First-principles data

At the CCSD(T)//PBE0-D3(BJ) level, the gas-phase reaction TaF4(OiPr) → TaF4(OH) + propene (remark: not checked against measurements) shows an activation enthalpy at 298 K (one step) of 183.0 kJ/mol.
According to r²SCAN+rVV10, Cu(111) with adsorbed GaCl3 and no other surface species or termination layer (coverage 1.14 per nm², reacted: split into GaCl (on Cu) and 2 × Cl (on Cu), 2 Ga-Cl bonds opened) has a nonlocal dispersion term of the adsorption energy of -0.53 eV.
According to GGA-PBEsol, the Σ3 (111)[1-10] symmetric tilt grain boundary in bcc W (remark: not checked against measurements) has a work of separation of 5.31 J/m².
According to r²SCAN, interstitial Cl in amorphous In-Ga-Zn oxide (In:Ga:Zn = 1:4:1) (charge -1, as a chloride ion, with Cl bonded to In at 2.53 Å, In at 2.56 Å, Ga at 2.66 Å) (remark: a learned potential made the glass) has a highest harmonic wavenumber of the defect's atoms, with the host held of 305 cm-1 and a Bader charge of that Cl of -0.67 e.
At the scalar-relativistic LDA level, the isolated neutral Zn–Bi diatomic system (lowest-energy state found, with respect to the isolated atoms) (remark: not checked against measurements) shows an interaction energy (0.8 Å apart) of 541.5 eV, an interaction energy (0.9 Å apart) of 333.4 eV and an interaction energy (1 Å apart) of 206.8 eV.
According to rev-vdW-DF2, the band of the Si-Si stretch of SiH3 bonded to Si (one mode per cell) at the reacting site after the step Si2H6(g) → Si2H5* + H* (at neighbouring atoms of two dimers in one row (bare Si and bare Ge)) on clean Si(001)-2×1 (2.4 nm² cell) (remark: the product may have lower forms) has a mean length of the stretching bonds of 2.347 Å.
According to B2GP-PLYP-D3(BJ)//ωB97X-D3(BJ), gaseous IrI (name: iridium monoiodide) (remark: not checked against measurements; a ground state's spin is unsure; probably a little low, as the bonds to iodine come out too short) has an anion vertical detachment energy of 2.11 eV.
At the HSE06 level, a sulfur-on-germanium substitution (S(Ge)) in zinc-blende GeSi (Δμi = 0 for all elements, relative to the elemental phases) (remark: not checked against measurements) shows a formation energy with Fermi level in mid gap of 1.73 eV, a most stable charge with Fermi level in mid gap of 1 e, a formation energy with Fermi level at valence band top (charge +2) of 0.80 eV, a formation energy with Fermi level at valence band top (charge +1) of 1.19 eV and a formation energy with Fermi level at valence band top (charge 0) of 1.94 eV.
At the rev-vdW-DF2 level, an adlayer of atomic N on Al-terminated γ-TiAl(110) (1.37 nm² cell) (remark: not checked against measurements) shows a mean formation energy per adsorbate (0.7 per nm², against N2(g)) of -2.10 eV and a mean formation energy per adsorbate (2.2 per nm², against N2(g)) of -2.11 eV.
According to rev-vdW-DF2, the splitting of surface-bound MoNF5 into surface-bound MoF5 and one nitrogen adatom on the (001) face of beta-Mo2N terminated by molybdenum and nitrogen has a Mo-N distance in the transition state (breaking bond) of 2.46 Å, a magnitude of the transition state's imaginary frequency (rigid slab) of 65 cm-1, a net Bader charge on the adsorbate in the transition state of -2.42 e and a zero-point correction to the forward barrier of -0.02 eV.
At the B3LYP-D4/C-PCM level, the second transition state in the aqueous cleavage of the Sn-O bond of Sn(OH)3-OSn(OH)3 (a cluster model of SnO2) by acetic acid (3 further explicit waters, etchant at 1 mol/L, a path on which the metal first binds the new group; at this point: Sn-O forms and Sn-O breaks) shows a Sn-O distance (bond to the leaving group) of 2.880 Å, a magnitude of the imaginary frequency of 104 cm-1, a Sn-O distance (forming bond) of 2.257 Å and an angle between the forming bond and the bond to the leaving group of 152 degrees.
At the r²SCAN+rVV10 level, C2/m β-Ga2O3 as a free-standing (001) film of 6 cation layers (indexed on a 12.2 × 3.0 × 5.8 Å cell, 2×1 cell, with 1 × (3 O replaced by 2 N) on each face per 37 Å² cell) (remark: not checked against measurements) shows a mean bond length of O bound to 4 cations (at the surface) of 2.05 Å and a mean Bader charge of O bound to 4 cations (at the surface) of -1.30 e.
At the r²SCAN + transition-state theory level, low-density amorphous InGaZnO4 (mass density 4.75 g/cm³) containing an H_i defect (model 1 (168 atoms/cell)) (remark: a learned potential made the glass; the activation energy is too high, to judge by measurements) shows a log10 of the defect's diffusivity in cm²/s (at 100 °C, Fermi level at the conduction band minimum, with trapping at charge -1) of -15.8, a log10 of the defect's diffusivity in cm²/s (at 200 °C, Fermi level at the conduction band minimum, with trapping at charge -1) of -12.9, a log10 of the defect's diffusivity in cm²/s (at 300 °C, Fermi level at the conduction band minimum, with trapping at charge -1) of -11.0 and a log10 of the defect's diffusivity in cm²/s (at 400 °C, Fermi level at the conduction band minimum, with trapping at charge -1) of -9.7.
At the harmonic transition-state theory on r²SCAN+rVV10//rev-vdW-DF2 level, the surface step Al(C2H5)3* + ScBr3* → Al(C2H5)3Br* + ScBr2* on the Al/Sc-terminated (111) face of Al3Sc (remark: the same calculation in rev-vdW-DF2 missed its lab check on barriers; the saddle is only one stage's, and another may be higher; DFT didn't follow the whole path) shows a log10 of the forward rate constant in s⁻¹ (200 °C, per site at unit coverages) of -4.0, a log10 of the forward rate constant in s⁻¹ (300 °C, per site at unit coverages) of -1.3, a log10 of the forward rate constant in s⁻¹ (400 °C, per site at unit coverages) of 0.6 and a log10 of the backward rate constant in s⁻¹ (300 °C, per site at unit coverages) of 8.0.
At the r²SCAN+rVV10 on r²SCAN geometries level, an extra Mo atom in methyl-doped organosilicate glass (SiCOH) at one CH3 to three Si (defect charge +1, ensemble average over cells) (remark: not checked against measurements; the glass is a bond-switching model) shows a barrier to migrate 10 Å from its lowest site of 0.73 eV.
According to r²SCAN-D4//PBE0-D3(BJ), the gas-phase reaction Al(N(CH3)2)2(EtCp) → Al(cyclo[C(CHCH3)CHCHCHCH])(N(CH3)2) + HN(CH3)2 (remark: the same calculation in ωB97M-V missed its lab check on main-group barriers; the saddle lies below the separated products) has an activation enthalpy at 298 K (one step) of 131.1 kJ/mol.